{"compound": "diamond-cubic Ge", "space_group": "Fd-3m", "system": "vacancy of Ge next to interstitial F, at the measured lattice, charge -2, spin 1/2, about C1 symmetry, nucleus: Ge with 4 Ge at 2.46 to 2.49 Å, 4.26 Å from the atom with the most spin", "method": "DD-PBE0 on HSE06 geometries", "remark": "probably depends on the cell's size; sensitive to the k-mesh; the isotropic part lacks core polarization", "⁷³Ge Fermi contact hyperfine interaction [MHz]": -9.57, "⁷³Ge axial hyperfine parameter b (defined by A∥ = a + 2b) [MHz]": -1.81}
{"compound": "C-type O3Y2", "system": "H at an interstitial site, charge 0, spin 1/2, about C3 symmetry, nucleus: Y with 6 O at 2.26 to 2.33 Å and 1 H at 2.44 Å, 2.44 Å from the atom with the most spin, mean of 4 alike", "method": "PBEsol on HSE06 geometries", "remark": "this charge is never the stable one; the isotropic part lacks core polarization", "⁸⁹Y isotropic hyperfine coupling constant [MHz]": 5.63, "anisotropic ⁸⁹Y hyperfine parameter b (A∥ = a + 2b) [MHz]": -0.25}
{"compound": "wurtzite-phase Al0.67Sc0.33N(0001) layer between two aluminum (111) contacts held at the same potential", "system": "8 cation planes thick, ordered alloy with zigzag chains of the rarer cation, fcc Al strained to fit the film, abrupt single-domain model, with 1 N removed and 1 O added for each outermost cation at its top interface, polarized away from the top interface, planes counted from the interface that the polarization points away from", "method": "r²SCAN+rVV10", "remark": "not checked against measurements", "average cation Bader charge in cation layer 7 [e]": 2.23, "average cation Bader charge in cation layer 8 [e]": 2.05}
{"compound": "a-InGaZnO4 containing one V_O", "system": "simulation cell of 168 atoms, sample ID 7", "method": "HSE06 (relaxed in HSE06) + transition-state theory with r²SCAN prefactors", "remark": "a learned potential made the glass; not checked against measurements; corrected for the glass's own relaxation", "common logarithm of the defect's effective diffusion coefficient in cm² s⁻¹, 100 °C, E_F = E_C, trapping at charge 0 included": -20.3, "common logarithm of the defect's effective diffusion coefficient in cm² s⁻¹, 200 °C, E_F = E_C, trapping at charge 0 included": -16.1, "common logarithm of the defect's effective diffusion coefficient in cm² s⁻¹, 300 °C, E_F = E_C, trapping at charge 0 included": -13.4, "common logarithm of the defect's effective diffusion coefficient in cm² s⁻¹, 400 °C, E_F = E_C, trapping at charge 0 included": -11.5}
{"compound": "(Sc, Nb)-codoped t-Hf0.5Zr0.5O2 (P42/nmc) with dopants on 12.5% and 12.5% of cation sites, respectively", "system": "cell and ions relaxed to zero stress, single Hf12Zr12Sc4Nb4O64 SQS cell", "method": "r²SCAN+rVV10", "density [g/cm^3]": 7.551, "effective polar phonon frequency ω_eff [cm⁻¹]": 199}
{"compound": "unsupported 6-cation-layer ZrO2 (010) slab cleaved from the antipolar Pbca phase", "system": "Miller indices referred to a 10.1 × 5.3 × 5.1 Å cell, under -1.5% biaxial strain, clean surfaces", "method": "r²SCAN+rVV10", "remark": "this method missed its lab check", "relative change in interlayer spacing from the bulk value for cation layers 1 and 2 (layer 1 at the surface, mean of the two faces) [%]": -1.6, "relative change in interlayer spacing from the bulk value for cation layers 2 and 3 (layer 1 at the surface, mean of the two faces) [%]": 0.7, "relative change in interlayer spacing from the bulk value for cation layers 3 and 4 (layer 1 at the surface, mean of the two faces) [%]": -0.2}
{"compound": "the reaction CHC* → C2* + H* on Al/Ir-terminated IrAl(110)", "method": "harmonic transition-state theory on rev-vdW-DF2", "remark": "this method missed its lab check on barriers", "log₁₀ of the forward rate constant k_f (s⁻¹) at 200 °C": 3.1, "log₁₀ of the forward rate constant k_f (s⁻¹) at 300 °C": 4.9, "log₁₀ of the forward rate constant k_f (s⁻¹) at 400 °C": 6.2, "lg(k_rev/s⁻¹) at 300 °C, site-normalised, unit coverages": 3.7}
{"compound": "Ni4P4Ta5", "space_group": "I4/m", "system": "DFT-r2SCAN optimised crystal structure", "method": "r²SCAN", "ballistic conductance per unit area across the (001) plane [×10¹⁵ S/m²]": 0.341, "ballistic conductance per unit area across the (100) plane [×10¹⁵ S/m²]": 0.301, "ballistic conductance per unit area across the (110) plane [×10¹⁵ S/m²]": 0.301, "ballistic conductance per unit area across the (101) plane [×10¹⁵ S/m²]": 0.335, "ballistic conductance per unit area across the (111) plane [×10¹⁵ S/m²]": 0.331}